Simulation summary

With SOGGA, we obtain for Mn5Co [Cmmm] (remark: doubtful: it includes the strain energy of another functional's geometry) a ΔHf of 0.0 eV/atom. Calculations on Co2PtNi [I4/mmm] with WC (remark: doubtful: it includes the strain energy of another functional's geometry) yield a ΔHf of 0.0 eV/atom. With vdW-DF-C09, we obtain for CdIrSn2 [Cmcm] (remark: doubtful: it includes the strain energy of another functional's geometry) a ΔHf of -0.1 eV/atom. With r2SCAN, we obtain for Ba7SrGe4As8 [P1] a ΔHf of -1.1 eV/atom. With r2SCAN, we obtain for rhombohedral perovskite LaGaO3 a ΔHf of -3.0 eV/atom. Calculations on ordered In0.5Ga0.5As [P-4m2] with PBEsol yield a ΔHf of -0.2 eV/atom. With r2SCAN, we obtain for Mo6Cr7 [R-3m] a ΔHf of 0.3 eV/atom. Calculations on a free-standing 2D crystal of In2Te5(II) (number of layers: 1) with r2SCAN+D3(BJ) (remark: doubtful: the cells may differ in a second way, such as a distortion that only some of them made, so their differences needn't come from the stated change) yield a ΔHf of -0.2 eV/atom.